Calculated properties

* K4TaNb3N8 in P-4: LAK computed electronic band gap 2.72 eV
* S in P2_1/c, biaxial ε∥ = +1%, (010) plane: GW (G0W0 from PBEsol) computed electronic band gap 3.51 eV [lab value: unstrained S (orthorhombic, Fddd): band gap 2.6 eV]
* Fe2Co4Si3Ge in Pmm2, uniaxial [001] strain of -2%: PBEsol+DMFT computed electronic band gap 0.00 eV
* Ge2BiIn3Te8 in Pm: HSEsol computed electronic band gap 0.00 eV